Calculations on the N_S + V_S pair on opposite faces of a free-standing 2H-WS₂ monolayer with r2SCAN+rVV10 + SOC (remark: such values missed their lab check) yield a transition level ε(+1/0) measured from the VBM of 0.40 eV, a transition level ε(+1/0) measured down from the CBM of 1.31 eV, a CTL (+1/0) w.r.t. vacuum of -5.32 eV, a transition level ε(0/-1) measured from the VBM of 1.25 eV, a transition level ε(0/-1) measured down from the CBM of 0.46 eV and a CTL (0/-1) w.r.t. vacuum of -4.47 eV.